DFT results

[HSE06] ferroelectric LiNbO3, yttrium replacing niobium (remark: this charge state isn't settled): shortest Y–O separation, defect charge 0 = 2.14 Å, magnitude of the Y displacement from its lattice site for defect charge 0 = 0.01 Å
[HSE06] 4H-SiC (P63mc), As on Si's site next to B on C's site, 4H polytype, charge +1, spin 1/2, on the quasi-cubic site of C and the quasi-cubic site of Si, about C1 symmetry, nucleus: C with 4 Si at 1.89 to 1.91 Å, 3.07 Å from the atom with the most spin, mean of 2 alike (remark: probably depends on the cell's size): isotropic ¹³C hyperfine coupling constant = 13.9 MHz, ¹³C anisotropic hyperfine parameter b (A∥ = a + 2b) = 11.2 MHz, N↑ − N↓ in the atom's Voronoi cell = 0.101 electrons, s-projected spin magnetization within the atom's PAW sphere = 0.004 electrons, site-projected net spin of p character (PAW sphere) = 0.061 electrons
[ωB97M-V//ωB97X-D3(BJ)] gas-phase dissociation dmap⁺ (rearranged) → CH2NMe2⁺ + MeCHO, parent molecule: 1-dimethylamino-2-propoxyl radical (remark: not checked against measurements): dissociation energy (T = 0 K) = 1.18 eV
[harmonic transition-state theory on RPBE//rev-vdW-DF2] reaction Sc(Me-amd)Cp2* → Sc(Me-amd)(Cp)* + (Cp)* on Al/Sc-terminated Al3Sc(111) precovered with 2.5 CH3CH(CH2)CH3 per nm², 2.03 nm² cell, Me-amd: N,N'-dimethylacetamidinate (remark: the barrier may be far too high, as the path may not begin at the reactant's lowest pose; the barrier may be far too high, as the top wasn't joined to the reactant; any barrier to entering the layer is left out; no saddle, as the path falls straight to the products; may be too fast, as any rise to the separated fragments isn't counted): log10 of the reactive sticking probability at 300 °C, assuming no blocking by the layer = -30.1
[r2SCAN] amorphous oxide of In and Zn in the atomic ratio 5:1, In atom (bonded to 5 O; 3.82 Å from the defect) at interstitial H (charge +1; as a hydroxyl; nearest metals Zn at 2.5 Å, In at 2.6 Å, In at 2.7 Å, In at 2.9 Å and In at 3.1 Å) (remark: not checked against measurements; a learned potential made the glass; without the cell's charged background, about 0.2 eV higher per unit of positive charge; with the core hole its sign may differ): initial-state In 1s binding energy relative to the average for indium in the defect-free film = 0.01 eV, defect-induced initial-state shift in the In 1s binding energy of the same atom = 0.06 eV
[DD-PBE0 on HSE06 geometries] wurtzite ZnO (P6_3mc, no. 186), technetium replacing zinc, charge +2, spin 1/2, about Cs symmetry, nucleus: Tc with 5 O at 1.84 to 2.15 Å, part of the defect and with the most spin (remark: the ground state is unsure): N↑ − N↓ in the atom's Voronoi cell = 0.812 electrons
[LAK on r²SCAN geometries] amorphous In-Ga-Zn-O (In:Ga:Zn = 1:1:4), Ga atom (bonded to 4 O; 3.73 Å from the defect) at an O vacancy (charge +2; the missing O was bonded to 1 In and 2 Zn; nearest metals Zn at 1.9 Å, Zn at 2.2 Å, Zn at 2.6 Å, In at 3.0 Å and In at 3.4 Å) (remark: such values missed their lab check; a learned potential made the glass): ⁷¹Ga quadrupolar coupling constant C_Q = 15.1 MHz
[ωB97X-D3(BJ)] gaseous V(O)Et3, name: triethyloxovanadium: zero-point energy = 5.350 eV